Calculated properties

[mBEEF] Nb3HfC2N2 [Cm, monoclinic], neutral antisite C on the N sublattice (next to 2 Hf and 4 Nb), 32-atom supercell, elemental reference states (remark: doubtful: it includes the strain energy of another functional's geometry): formation energy = 1.5 eV
[PET-OMat-S (machine-learned potential)] Mo15Nb [Pm-3m, cubic], neutral antisite Nb on the Mo sublattice (site 2 of 4), molybdenum-rich, 32 atoms/cell: formation energy = 0.0 eV
[r2SCAN+SOC] AlZr3S [Cmcm, orthorhombic], neutral S interstitial, 30-atom supercell, elemental reference states: formation energy = -0.9 eV
[r²SCAN] Al3RuHf2 [R-3m, rhombohedral], neutral antisite Al on the Hf sublattice, 24-atom supercell, elemental reference states: formation energy = 0.9 eV
[r2SCAN+D3(BJ)] ZnHg3Se2Te2 [R3m, rhombohedral], neutral antisite Hg on the Se sublattice (next to 1 Hg and 3 Zn), 32-atom supercell, elemental reference states: formation energy = 2.6 eV
[r2SCAN+rVV10] HgMnC4N4S4 [P1, triclinic], neutral N-site vacancy, 28-atom supercell, elemental reference states (remark: doubtful: it includes the strain energy of another functional's geometry): formation energy = 3.0 eV
[MACE-MPA-0 (machine-learned potential)] Ni10PdCo [Imm2, orthorhombic], neutral antisite Pd on the Ni sublattice (site 2 of 7), 36-atom supercell, elemental reference states: formation energy = 0.2 eV
[GGA-PBEsol] NbNiSi [Imma], neutral Nb vacancy, 36-atom cell, from the pure elements: formation energy = 3.2 eV